Simulation summary

1. P1 Rh1 Se1 [P2₁3]: r2SCAN effective mass of electrons 1.30 m_e
2. C₃H₄N₂OS [P2₁/c]: r2SCAN+rVV10 effective mass of electrons 2.60 m_e
3. B4 Cu1 Lu2 O10 [P2₁/c]: r2SCAN effective mass of electrons 16.00 m_e
4. C14H13NO3S [P-1]: r2SCAN+rVV10 effective mass of electrons 4.80 m_e